Simulation summary

the aqueous conversion of [In(C4H4O6)(OH)(H2O)4] (octahedral, singlet, ligand bound by 1 carboxyl O, protonated at alcohol O ×2) to [In(C4H4O6)(OH)(H2O)2] (octahedral, singlet, ligand bound by 1 alcohol OH and 2 carboxyl O, protonated at alcohol O and coordinated alcohol O), balanced by liquid water; ligand, in any protonation state: L-tartrate
functional: ωB97M-V/SMD//B3LYP-D4 with no outer waters
remark: not checked against measurements
Gibbs energy change under standard-state conditions at 25 °C: -7.0 kJ/mol

gallium nitride, boron-iron pair (BGa–FeGa), charge -1, spin 2, about C1 symmetry, nucleus: Ga with 4 N at 1.90 to 2.01 Å, 3.09 Å from the atom with the most spin
functional: r²SCAN on HSE06 geometries
remark: the isotropic part lacks core polarization; in a test radical the isotropic part was over 25% off the all-electron value
isotropic hf interaction constant a of ⁶⁹Ga: 6.70 MHz
axial hyperfine coupling constant b of ⁶⁹Ga (with A∥ = a + 2b): 0.50 MHz

the reaction Si3H8* → SiH3SiH2SiH2* + H* on Si-terminated Mo3Si(110) precovered with 17.0 O per nm², 1.35 nm² cell
functional: RPBE//rev-vdW-DF2
remark: the layer has a lower arrangement that the search missed; the surface itself rearranges; counts from the reactant's rearranged layer; the top may be too high, as its layer is in a higher form than the reactant's; the search may have missed a lower arrangement of the layer; may include a further rebuilding of the surface; a lower path, on which other bonds change too, may exist
transition-state energy relative to the gas-phase reactant: 1.70 eV

the intermediate in the aqueous oxidation of the Si-Ge bond of SiH(GeH3)2-GeH3 (a cluster model of SiGe) by H2O2 with NH3, 3 further explicit waters, etchant at 1 mol/L, its parts already together, multistep oxidation; at this point: adduct
functional: B3LYP-D4/C-PCM
length of the Si–Ge bond to the leaving group: 2.408 Å
new-bond length d(Si–O): 1.903 Å
bond angle between the newly attached and departing groups: 86 deg

alpha-quartz silica, boron interstitial (B_i), spin magnetic moments of 1 and 0 μB in charge states 0 and -1, respectively, metastable in charge state -1
functional: HSE
remark: one charge is never the lowest (negative U)
mass-weighted structural difference ΔQ = (Σ mi ΔR_i²)^½ between charge states 0 and -1: 6.88 amu^½ Å
ΔR_max between charge states 0 and -1: 0.75 Å

Ga2O3 (amorphous), O atom (bonded to 2 Ga; to 3 Ga without the defect; 1.91 Å from the defect) at interstitial H (charge +1; as a hydroxyl; nearest metals Ga at 2.4 Å, Ga at 2.5 Å, Ga at 2.5 Å, Ga at 2.6 Å and Ga at 3.0 Å)
functional: HSE06 on r²SCAN geometries
remark: such values missed their lab check; a learned potential made the glass
¹⁷O quadrupole coupling C_Q (eQV_zz/h): -3.93 MHz

Mo substituting for Ru at the RuAl(110)/Si-terminated 3C-SiC(111) coincidence interface, 1 solute per 1.64 nm², 13:20 surface unit cell match, twist angle 16.1°, SiC strain 0.8% and -1.3%
functional: r²SCAN
remark: this method missed its lab check; an idealized interface, with no sites tried inside the SiC; the host has moments that may be an artifact; includes a transfer of charge that parted faces wouldn't have
Rice-Wang ΔW_sep per solute, solute retained on the cleaved SiC surface (< 0 embrittling): 1.13 eV
change in interfacial work of separation ΔW_sep per area, solute on the SiC side after fracture: 0.11 J m-2

an SnS-type monolayer of SnSiSe2 (Si and Se above, Sn and Se below), relaxed from a polar start
functional: r²SCAN
remark: not checked against measurements; the polarization's branch is taken from another method; another form is lower than the polar one
in-plane P_2D: 509 pC/m
mean effective charge of a metal cation over its polar off-centre shift: 4.2 e

gaseous RhCl3, name: rhodium trichloride
functional: binary-encounter-Bethe (BEB) theory on G0W0 levels//ωB97X-D3(BJ)
remark: not checked against measurements; a ground state's spin is unsure
Maxwellian electron-impact ionization rate coefficient at Te = 2 eV: 3.5e-16 m³/s
Maxwellian electron-impact ionization rate coefficient at Te = 3 eV: 3.2e-15 m³/s
Maxwellian electron-impact ionization rate coefficient at Te = 5 eV: 2.2e-14 m³/s
Maxwellian electron-impact ionization rate coefficient at Te = 10 eV: 1.1e-13 m³/s

an O vacancy near the interface of orthorhombic HfO2(100) on amorphous Al2O3, 2.1 Å into the orthorhombic HfO2 from interface 2, at a site bonded to 3 Hf
functional: TASK
remark: one site in one model; the same calculation in HSE06 missed its lab check
Fermi energy, from the orthorhombic HfO2 VBM, at which charge states +2 and +1 are equally stable: 3.11 eV
Fermi energy, from the orthorhombic HfO2 VBM, at which charge states +1 and 0 are equally stable: 3.62 eV
Fermi energy, from the orthorhombic HfO2 VBM, at which charge states 0 and -2 are equally stable: 4.91 eV

monoclinic zirconia, aluminum-vacancy pair (AlZr–VO), charge 0, spin 1/2, on the O site with 3 Zr at a mean 2.09 Å, about C1 symmetry, nucleus: O with 3 Zr at 2.05 to 2.15 Å, 4.55 Å from the atom with the most spin
functional: PBEsol on HSE06 geometries
a_iso(¹⁷O): -5.29 MHz
uniaxial hyperfine constant b of the oxygen-17 nucleus (A∥ = a + 2b): -3.38 MHz
quadrupolar coupling constant χ of oxygen-17: 1.66 MHz
net spin within the atom's Voronoi cell: 0.048 electrons

clean Si(111) 2×2 surface with Si adatoms, reaction Si2Cl6(g) → Si2Cl5* + Cl* (dissociative adsorption; Si2Cl5 goes to the Si rest atom and Cl to the Si adatom) at an adatom and the nearest rest atom (bare Si and bare Si), 1.54 nm² simulation cell
functional: r²SCAN+rVV10
remark: this method missed its lab check on barriers
transition-state energy relative to the adsorbed state: 0.23 eV
ΔETS with reactants at infinite separation as reference: -0.29 eV
reverse activation barrier Ea(rev): 2.15 eV
overall energy barrier (largest rise from any state to a later one): 0.23 eV

amorphous phase of WO3, reaction W-O + HBr → W-Br + H-O of one molecule with one W-O bond, at one 1.7 Å bond picked for a low transition state, with the attacked W bonded to 5 O, and the leaving O to 1 W, in the product
functional: r²SCAN+rVV10
remark: a learned potential made the glass; other bonds change too; its cells are open ones, with large voids; the attacked bond doesn't fully break
W···O separation of the attacked centre and the leaving atom: 1.84 Å
interatomic distance from the attacked W center to the Br of the reacting molecule: 2.60 Å
d(Br_molecule–H_transferred): 4.01 Å
distance between the leaving O and the transferred H: 0.99 Å

cobalt (P63/mmc), S_i diffusion, FM, slowest principal direction, parallel to [001]
functional: PBEsol + harmonic transition-state theory on rescaled RPBE geometries and vibrations
remark: not checked against measurements; most of the impurity would be trapped at vacancies, so a measured diffusivity would be lower
log₁₀ D (D in m²/s) at 100 °C: -18.9
log₁₀ D (D in m²/s) at 400 °C: -13.8
log₁₀ D (D in m²/s) at 800 °C: -11.4
apparent activation energy of the diffusion coefficient at 400 °C: 0.85 eV
log10 of the diffusion pre-exponential factor D0 (m²/s) at 400 °C: -7.3

HfO2 (Pca21), Al on Hf's site next to N on O's site, charge -1, spin 1/2, on the O site with 3 Hf at a mean 2.10 Å, about C1 symmetry, nucleus: O with 3 Hf at 2.02 to 2.16 Å, 2.69 Å from the atom with the most spin
functional: PBEsol on HSE06 geometries
remark: the electron may be partly the host's own
a_iso(¹⁷O): -12.5 MHz
uniaxial hyperfine constant b of the oxygen-17 nucleus (A∥ = a + 2b): -8.98 MHz
quadrupolar coupling constant χ of oxygen-17: 1.44 MHz
net spin within the atom's Voronoi cell: 0.056 electrons

HZO (Pc), magnesium-tantalum pair (MgHf–TaHf), ordered alloy, ground-state structure in each charge state
functional: HSE
remark: the supercell may bias an open shell's anisotropy; not checked against measurements
Fermi level above EV at which the stable charge state changes between 0 and -1, for a hydrostatic volume change of -1.5%: 0.966 eV
Fermi level above EV at which the stable charge state changes between 0 and -1, for a hydrostatic volume change of +1.5%: 0.952 eV
thermodynamic transition level ε(0/-1) relative to the valence band maximum under -2% biaxial strain in the (001) plane: 1.008 eV
thermodynamic transition level ε(0/-1) relative to the valence band maximum under +2% biaxial strain in the (001) plane: 0.927 eV
ε(0/-1) − E_VBM under [100] uniaxial stress at -1% strain: 0.945 eV
ε(0/-1) − E_VBM under [100] uniaxial stress at +1% strain: 0.970 eV

w-ZnO:Be with Be at 8.33% of cation sites, (0001) layer under equibiaxial strain of +3%, one Zn44Be4O48 special quasi-random cell, domain-wall-free polarity inversion through the h-BN-like layered structure
functional: r²SCAN
remark: not checked against measurements
barrier height for polarization switching: 129.6 meV per formula unit
total energy change on polarization reversal with the dopant configuration frozen: 0.1 meV per formula unit
spontaneous polarisation along c, taken as half the switched charge: 75.1 μC cm⁻²

In-Ga-Zn oxide (amorphous, 2:1:3 metal atomic ratio), O atom (neighbours Zn at 1.98 Å (which has 4 O), Zn at 2.00 Å (5 O), Zn at 2.08 Å (4 O), In at 2.18 Å (5 O); 2.71 Å from the defect) at an O vacancy (charge +2; the missing O was bonded to 2 In and 1 Zn; nearest metals Zn at 2.3 Å, In at 2.3 Å, In at 2.8 Å, In at 3.1 Å and In at 3.2 Å), convolved with a 1 eV broadening function, energies calibrated on the observed peak of ZnO
functional: r²SCAN with half a core hole
remark: such values missed their lab check; a learned potential made the glass
O K-edge absorption onset at a cross section of 0.25 Mb: 531.31 eV
center of gravity of the O K-edge absorption from 528 to 548 eV: 538.60 eV
position of the 1st of 4 absorption peaks at the O K edge: 534.1 eV
position of the 2nd of 4 oxygen K-edge absorption peaks: 536.0 eV
O K-edge photoabsorption peak location (no. 3 of 4): 540.9 eV
4th peak energy in O K-XANES (of 4 peaks): 544.3 eV

clean (101) surface of anatase TiO2, etch step NF3(g) → F (on 1 Ti) + F (on 2 Ti) + NF (on 1 O), which frees NOF, with the surface's Ti-O and Ti-O parted (NF3 breaking its N-F bond), in-plane supercell area: 1.16 nm2
functional: rev-vdW-DF2//r²SCAN+rVV10
remark: not checked against measurements
binding energy of the reactant on the surface before reaction (negative if bound): -0.30 eV
reaction energy with the separated reactants as the zero of energy: -3.68 eV

precursor complex in the gas-phase ligand metathesis of TiH3Cl with AlH3 giving TiH4 and AlH2Cl, calculated as a singlet
functional: ωB97X-D3(BJ)
r(Al–Cl) for the bond made in the reaction: 4.33 Å
Mayer bond order (MBO) of the Al–Cl bond created during the reaction: 0.00

clean GaSb (110) facet, reaction NH3(g) → NH2* + H* (dissociative adsorption; NH2 goes to the Ga atom and H to the Sb atom) at two bonded surface atoms (bare Ga and bare Sb), 1.58 nm² simulation cell
functional: HSE06-D3(BJ)//r²SCAN+rVV10
remark: not checked against measurements
pre-reaction adsorption energy, negative when bound: -1.24 eV
reaction energy with the separated reactants as the zero of energy, to the product: 0.30 eV

In-Ga-Zn oxide (amorphous, 2:3:1 metal atomic ratio), O atom (bonded to 2 In and 2 Zn; 3.85 Å from the defect) at an O vacancy holding one H (charge -1; as H on metal; the missing O was bonded to 2 In, 1 Ga and 1 Zn; nearest metals In at 1.7 Å, Zn at 2.2 Å, Ga at 2.3 Å, In at 3.1 Å and Ga at 3.4 Å)
functional: LAK on r²SCAN geometries
remark: such values missed their lab check; a learned potential made the glass; it may ionize in a larger cell; metals trap two of the electrons, and in HSE06 such forms are almost never as stable as charge +1
¹⁷O quadrupole coupling C_Q (eQV_zz/h): 1.96 MHz

hydroxylated hexagonal La2O3(0001) surface with 10.0 OH/nm², reaction OH* + H2O2 → OOH* + H2O (surface group's replacement), 1.20 nm² simulation cell
functional: transition-state theory on ωB97M-V//r²SCAN+rVV10
remark: not checked against measurements; a higher saddle may lie on the way; the barrier may be largely the molecule's release from another site; the product isn't quite the equation's; the products lie above the transition state
log10 of the rate constant in s⁻¹ from the adsorbed state at 100 °C: 6.5
log10 of the rate constant in s⁻¹ from the adsorbed state at 200 °C: 7.9
log10 of the rate constant in s⁻¹ from the adsorbed state at 300 °C: 8.8
log10 of the rate constant in s⁻¹ from the adsorbed state at 400 °C: 9.4

molybdenum phosphide (P-6m2), vacancy-mediated migration of potassium, replacing molybdenum, with a molybdenum-site vacancy as its partner
functional: r²SCAN
remark: a structure wasn't relaxed in its final electronic state
Bader charge on K at the saddle point: 0.57 e
magnetic moment of K at the transition state: 0.01 Bohr magnetons
relaxation volume ΔV_rel at the transition state: 18.7 Å^3
minimum K-P distance at the transition state: 2.59 Å
minimum K-Mo distance at the transition state: 3.17 Å

gaseous Sn(OH)(dmap), name: (1-dimethylamino-2-propoxo)(hydroxo)tin
functional: binary-encounter-Bethe (BEB) theory on G0W0 levels//ωB97X-D3(BJ)
remark: not checked against measurements
electron energy E_max at peak ionization cross section: 74 eV

bare TiN(100), Zn atom (bonded to Ti of the surface) of the adsorbed product of the step ZnEt* → Zn* + Et* (earlier: ZnEt2 dissociates at its bond to Et), coverage 0.86 per nm²
functional: r²SCAN on r²SCAN+rVV10 geometries
remark: the product may have lower forms
ground-state Bader charge of Zn: 0.05 e
Zn Bader charge (core-hole state, incl. hole charge): 0.18 e
increase in the adsorbate's Bader electron population with the core hole (an overestimate of the charge transfer): 0.88

a Ge vacancy near the interface of pseudomorphic Si on Si0.75Ge0.25(001), 2.1 Å into the Si0.75Ge0.25 from interface 1, at a site bonded to 4 Si
functional: HSE
remark: one site in one model
M_tot (spin) for charge state +2: 0.00 Bohr magnetons
d(Si–Si), shortest across the vacancy in the +2 charge state: 3.91 Å

a shorted capacitor of tetragonal (P4mm) PbTiO3 (001) between Ir(001) electrodes, 16 cation planes thick, ending in TiO2 below and PbO above, fcc Ir strained to fit the film, abrupt single-domain model, polarized away from the top interface
functional: HSE06 band edges on the r²SCAN+rVV10 line-up
remark: this method missed its lab check; carriers spilled into the film in r2SCAN+rVV10, so barriers and fields reflect a pinned band edge, not the interface
electron SBH at the interface on the tail side of the polarization vector: 1.19 eV
EC − EF at the interface that the polarisation points towards: -0.02 eV
hole barrier height for polarization directed away from the interface: 1.69 eV
p-type Schottky barrier with polarisation pointing towards the interface: 2.90 eV

first transition state in the aqueous cleavage of the Ti-O bond of Ti(OH)3-OTi(OH)3 (a cluster model of TiO2) by acetic acid, 3 further explicit waters, etchant at 1 mol/L, a path on which the metal first binds the new group; at this point: Ti-O forms
functional: ωB97M-V/SMD//B3LYP-D4
Ti-O Wiberg bond order (bond to the leaving group): 0.60
IAO charge on the central Ti atom: 1.48 e
leaving O atom charge (IAO): -0.69 e
Wiberg index for the partially formed Ti-O bond: 0.16

non-crystalline SiOₓ of composition x = 1.5 (Si44O66 cell), reaction Si-Si + H2 → Si-H + H-Si of one molecule with one Si-Si bond, at one 2.34 Å bond picked as typical, with the attacked Si bonded to 2 O and 2 Si, and the leaving Si to 4 Si at angles of 96°, 97° and 104° to the bond, at the transition state
functional: r²SCAN+rVV10
remark: the glass is a bond-switching model; other bonds change too
Bader effective charge of the Si being attacked: 2.18 e
Bader effective charge of the departing Si atom: 0.23 e
QTAIM charge of the molecule's attacking H atom: -0.45 e
Bader charge of the transferred hydrogen: -0.67 e

cubic yttrium oxide (Ia-3), hafnium-silicon pair (HfY–SiY), charge 0, C1 symmetry, local vibrational mode: the highest of 3
functional: r²SCAN
proportion of the vibrational mode's kinetic energy localised on the silicon of the defect: 0.40
mode kinetic energy fraction on O at 1.70 Å from the defect's Si: 0.34
mode kinetic energy fraction on O at 1.71 Å from the defect's Si: 0.15
displacement angle θ relative to ⟨110⟩ (defect Si): 11 deg

H-terminated Ge(110) (one H per surface Ge atom), etch step Cl2(g) → Cl (on a further Ge) + Cl (on the site's own Ge and its neighbour Ge), with the surface's Ge-Ge and Ge-Ge (the named bond) parted (the first reaction of Cl2 near the Ge-Ge chain bond of (*Ge)(*GeH)2GeCl), lateral cell size: 1.36 nm²
functional: HSE06-D3(BJ)//r²SCAN+rVV10
remark: its k-points omit Γ, so the gap may be too wide
theoretical HOMO–LUMO gap of the thin slab before the step, including surface states: 2.47 eV
vacuum-referenced highest occupied eigenvalue of the slab prior to the step: -5.37 eV
vacuum-aligned LUMO level of the starting slab: -2.90 eV
theoretical electronic gap of the thin slab model at the TS geometry, counting surface states: 1.29 eV
theoretical bandgap of the thin slab with surface states in the adsorbed-product configuration: 1.90 eV